r2SCAN meta-GGA run on rock-salt AgCl [Fm-3m], (110) surface, 9.6 Å film finished: surface energy per unit area = 0.4 J m-2
PW91 run on HfO2 [Pca21], (100) surface, 10.5 Å film (remark: doubtful: it includes the strain energy of another functional's geometry) finished: surface energy per unit area = 1.3 J m-2
PET-OMat-S (machine-learned potential) run on (001)-oriented orthorhombic chromium monoboride surface, 5.8 Å film finished: surface energy per unit area = 3.9 J m-2
DFT (PBEsol) run on (100)-oriented Nb1 Ta1 Te8 surface [P422], 19.4 Å film finished: surface energy per unit area = 0.1 J m-2
DFT (PBEsol) run on Cu2Zn [Cmcm], (001) surface, 5.5 Å film finished: surface energy per unit area = 1.6 J m-2
DFT (PBEsol) run on (100)-oriented Au2 In1 Sn1 surface [Pmn21], 8.1 Å film finished: surface energy per unit area = 0.6 J m-2
DFT (PBEsol) run on (110)-oriented C2 Nb1 Ta1 surface [P4/mmm], 4.4 Å film finished: surface energy per unit area = 1.9 J m-2
PET-OMat-S (machine-learned potential) run on (10-10)-oriented manganese bismuth surface [P63/mmc], 11.0 Å film finished: surface energy per unit area = 0.6 J m-2
DFT (PBEsol) run on (100)-oriented Ga2 N1 P1 surface [Pmn21], 3.5 Å film finished: surface energy per unit area = 0.5 J m-2
DFT (PBE) run on (010)-oriented orthorhombic tungsten diphosphide surface, 5.5 Å film finished: surface energy per unit area = 1.4 J m-2
MACE-MPA-0 (machine-learned potential) run on (010)-oriented Li2 Nb1 O6 Ta1 surface [Amm2], 6.6 Å film finished: surface energy per unit area = 0.2 J m-2
DFT (PBEsol) run on (11-20)-oriented Ni2 S1 Se1 surface [P-6m2], 3.5 Å film finished: surface energy per unit area = 0.3 J m-2
MACE-MPA-0 (machine-learned potential) run on AuAl [P21/m], (100) surface, 12.8 Å film (remark: doubtful) finished: surface energy per unit area = 1.0 J m-2
DFT (PBE) run on (110)-oriented rock-salt titanium nitride surface [Fm-3m], 8.9 Å film (remark: doubtful: it includes the strain energy of another functional's geometry) finished: surface energy per unit area = 2.6 J m-2
DFT (PBEsol) run on MgO [Fm-3m], (110) surface, 13.4 Å film finished: surface energy per unit area = 2.4 J m-2 [lab value: MgO (Fm-3m): mean surface energy = 1 J/m² (298 K, in vacuum or inert gas)]
PW91 run on (001)-oriented Cd1 Cs2 F4 surface [I4/mmm], 14.9 Å film (remark: doubtful: it includes the strain energy of another functional's geometry) finished: surface energy per unit area = 0.1 J m-2
PET-OMat-S (machine-learned potential) run on (110)-oriented Al4 Co1 Pt1 Ru2 surface [P4/mmm], 10.5 Å film finished: surface energy per unit area = 1.8 J m-2
r²SCAN+rVV10 run on (001)-oriented Co1 Ge1 Ni1 Si1 surface [P21], 13.6 Å film (remark: doubtful: it includes the strain energy of another functional's geometry) finished: surface energy per unit area = 1.4 J m-2
PET-OMat-S (machine-learned potential) run on (001)-oriented palladium surface [Fm-3m], 17.7 Å film finished: surface energy per unit area = 1.5 J m-2 [lab value: Pd (fcc, Fm-3m): mean surface energy = 2.1 J/m²]
DFT (PBE) run on (110)-oriented C2 Ta1 V1 surface [P4/mmm], 4.4 Å film finished: surface energy per unit area = 1.6 J m-2
MACE-MPA-0 (machine-learned potential) run on MgCdSe2 [I-42d], (110) surface, 10.6 Å film finished: surface energy per unit area = 0.4 J m-2
DFT (PBEsol) run on (010)-oriented Si4 Ti1 Zr1 surface [Amm2], 7.2 Å film finished: surface energy per unit area = 2.1 J m-2
DFT (PBEsol) run on (001)-oriented pyrite-type CdSe2 surface, 13.5 Å film (remark: doubtful: it includes the strain energy of another functional's geometry) finished: surface energy per unit area = 0.3 J m-2
PET-OMat-S (machine-learned potential) run on (100)-oriented Sb2 Sn2 Ti3 surface [C2/m], 13.1 Å film finished: surface energy per unit area = 1.3 J m-2
rigid-ion Morse (force field) run on hexagonal Gd2O3 [P-3m1], (0001) surface, 5.8 Å film finished: surface energy per unit area = 0.6 J m-2
DFT-LDA run on (11-20)-oriented Mg1 O2 Zn1 surface [R-3m], 4.6 Å film (remark: doubtful: it includes the strain energy of another functional's geometry) finished: surface energy per unit area = 2.5 J m-2
r2SCAN meta-GGA run on (100)-oriented Ir2 La1 Si2 surface [I4/mmm], 4.1 Å film (remark: doubtful: it includes the strain energy of another functional's geometry) finished: surface energy per unit area = 1.9 J m-2
SevenNet-0 (machine-learned potential) run on MgZn3O4 [Cm], (010) surface, 8.1 Å film finished: surface energy per unit area = 1.0 J m-2
PET-OMat-S (machine-learned potential) run on (001)-oriented Co2 Ge1 Si1 surface [P21], 13.6 Å film finished: surface energy per unit area = 1.7 J m-2
PW91 run on (101)-oriented ditantalum silicide surface [I4/mcm], 9.7 Å film (remark: doubtful: it includes the strain energy of another functional's geometry) finished: surface energy per unit area = 2.6 J m-2
PET-OMat-S (machine-learned potential) run on (10-10)-oriented NiAs-type PtSn surface, 7.1 Å film finished: surface energy per unit area = 0.8 J m-2
PET-MAD-S 1.6 (machine-learned potential) run on (11-20)-oriented Bi2 Pd1 Pt1 Y2 surface [R3m], 7.0 Å film finished: surface energy per unit area = 1.1 J m-2